Calculated properties

crystal, symmetry, case, functional, remark, result, expt.
cubic KSrP, F-43m, -, r2SCAN meta-GGA, -, cell length a 7.410 angstrom; theoretical density 2.574 g/cc; mean nearest-neighbour (NN) spacing 3.209 angstrom, -
tetragonal CuNi4Zn5, P4/mmm, -, r2SCAN meta-GGA, -, DOS within ~0.2 eV of E_F 0.318 states/eV per atom, -
rhombohedral Pt3Se2, R32, -, BLYP, -, DOS within ~0.2 eV of E_F 0.378 states/eV per atom, -
Ta3Mo, Fm-3m, -, rev-vdW-DF2, -, atomic volume 17.3 Å^3/atom, -
monoclinic NiPtAg2O4, P2/m, -, HSE06 hybrid DFT, -, frequency of the lowest Γ-point optical mode (negative values denote imaginary frequencies) 25.61 1/cm, -
orthorhombic Au2Ag3, Immm, -, SevenNet-l3i5 (machine-learned potential), -, frequency of the lowest Γ-point optical mode (negative values denote imaginary frequencies) 41.41 1/cm, -
cubic ZrWV4, F-43m, -, DFT (PBEsol), -, bulk elastic modulus 198 GPa, -
NiAs-type CoS, P63/mmc, -, DFT-LDA, -, formation energy from the elements -0.56 eV atom⁻¹, formation enthalpy = -20 kcal/mol (NiAs type)
LiBaAlSb2, I-4m2, -, HSE06 hybrid DFT, -, calculated lowest direct band-gap energy E_dir 0.951 eV, -
MgCd3S2Se2, R3m, -, HSE06 hybrid DFT, -, frequency of the lowest Γ-point optical mode (negative values denote imaginary frequencies) 31.51 1/cm, -
tetragonal ordered AgZn0.5Cd0.5, I-4m2, -, optB88-vdW, -, calculated bandgap energy 0.00 eV, -
SiTe2F5, C2/m, -, r²SCAN+D3(BJ), -, DOS within ~0.2 eV of E_F 0.193 states/eV per atom, -
orthorhombic NaLi5Br2I4, Cmmm, -, r2SCAN meta-GGA, doubtful: the cell and its end members may not have kept one structure, Na3BrI2–Li3BrI2 mixing energy (I4/mmm endmembers as reference) 2.963 meV per atom, -
K4InI3Br2, C2/m, +2% uniaxial strain along [010], WC, -, calculated lowest direct band-gap energy E_dir 2.756 eV, -
AlPS3Se, P1, -0.8% biaxial strain in the (001) plane, MS-PBEl, -, calculated lowest direct band-gap energy E_dir 2.779 eV, -
La2YCu3O6, C2/m, -, HSE06 hybrid DFT, -, atomic volume 17.1 Å^3/atom, -
cubic InZnF3, Pm-3m, -, mBJ, -, electron effective mass m* 0.50 m_0, -
orthorhombic K4Au4Se2TeS, Imm2, -, DFT-LDA, doubtful: it relaxed to a cell whose proportions differ from the given one's by over 8%, atomic volume 26.8 Å^3/atom, -
hexagonal HfSiC2, P6_3mc, -, PET-OMat-S (machine-learned potential), -, frequency of the lowest Γ-point optical mode (negative values denote imaginary frequencies) 35.21 1/cm, -
Pb4Cd2Se5Te, P-3m1, +1.5% biaxial strain in the (0001) plane, DFT (PBEsol), -, atomic volume 27.4 Å^3/atom, -
RbSrAs, P4/nmm, -, DFT (PBEsol), -, Debye temperature from elastic wave velocities 142.7 K, -
monoclinic InGaAl2N4, C2/m, at a pressure of 12 GPa, HSE06 hybrid DFT, -, frequency of the lowest Γ-point optical mode (negative values denote imaginary frequencies) 164.7 1/cm, -
triclinic CuC2N2Se2, P-1, -, r²SCAN+D3(BJ), -, atomic volume 18.5 Å^3/atom, -
trigonal CaSbAsO6, P312, -, PET-OMAD-S+D3(BJ) (machine-learned potential), -, modulus of rigidity (Hill average) 61.39 GPa; isotropic Young's modulus in the Voigt–Reuss–Hill (VRH) scheme 156.7 GPa; elastic tensor component C11 273.9 GPa; elastic tensor component C12 122.3 GPa; elastic tensor component C13 58.88 GPa; elastic tensor component C33 127.8 GPa, -
monoclinic silica, P2_1/c, -, DD-r²SCANH, -, calculated bandgap energy 10.46 eV, SiO2 (phase not stated): band gap = 9.0 eV (300 K)
tetragonal ordered Mg0.5Hg0.5Se, I-42d, "+2% uniaxial deformation along [001], cell otherwise fixed", r2SCAN meta-GGA, -, strain-induced change in total energy 2.172 meV per atom; uniaxial stress σ (positive in tension) 1.235 GPa, -
SiP, R3m, +2% uniaxial strain along [1-100], r²SCAN+D3(BJ), -, strain-induced change in total energy 4.461 meV per atom; uniaxial stress σ (positive in tension) 3.539 GPa, -
orthorhombic PbCd3SeTe3, Pmm2, -, DFT (PBEsol), -, atomic volume 35.3 Å^3/atom, -
rhombohedral ordered Ga0.75Al0.25P, R3m, uniaxially strained by -2.4% along [0001], HSEsol, -, calculated bandgap energy 1.90 eV, -
Al2AuZn3, R-3m, -, MACE-MPA-0 (machine-learned potential), -, atomic volume 16.5 Å^3/atom, -
Ti2CuPdAl2, C2/m, -, HISS, -, calculated bandgap energy 0.00 eV, -
BCT-zinc oxide, -, uniaxially strained by +2.4% along [001], r2SCAN meta-GGA, -, mean transverse strain ε_trans -1.173 %, -